Compound; Case; Functional; Remark; Result
tBuOH adsorbed on fluorinated monoclinic HfO2(-111), with 18.3 F per nm²; coverage 0.76 per nm², intact; ωB97M-V//r2SCAN+rVV10; "not checked against measurements; the surface is metastable, as it has a lower form; a bond of the surface opens"; adsorption energy (negative if bound) -1.44 eV
gas-phase reaction Ir(acac)(chd) + H2 → IrH(chd) + Hacac; acac: acetylacetonato, chd: 1,3-cyclohexadiene; ωB97M-V; "not checked against measurements; the saddle lies below the separated products; oxidative addition wasn't searched"; "ΔH^‡ at 298 K for one step, referenced to isolated reactants 110.6 kJ mol⁻¹; activation Gibbs energy ΔG‡ at 298 K and 1 bar for a single step, with separated reactants as the zero of energy 145 kJ mol⁻¹; activation Gibbs energy ΔG‡ at 500 K and 1 bar for a single step, with separated reactants as the zero of energy 169 kJ mol⁻¹; activation Gibbs energy ΔG‡ at 700 K and 1 bar for a single step, with separated reactants as the zero of energy 194 kJ mol⁻¹; entropy of activation at 298 K and 1 bar (elementary step, from separated reactants) -114 J/(mol K)"
reaction Rh(CH3CH(CH2)CH3)F* → RhF* + CH3CH(CH2)CH3* on Al/Rh-terminated RhAl(110); -; r2SCAN+rVV10//rev-vdW-DF2; this method puts whole depositions too far uphill; reaction energy with each species adsorbed separately 0.85 eV
one Mg atom on defect-free freestanding single-layer 1T-HfSe2; saddle-point geometry for through-sheet diffusion; r2SCAN+rVV10; -; "distance from the sheet's mid-plane 0.00 Å; Q_B(Mg) 1.62 e; nearest-neighbour Mg–Se distance 2.51 Å; nearest-neighbour Mg–Hf distance 2.77 Å; sheet deformation energy 3.86 eV"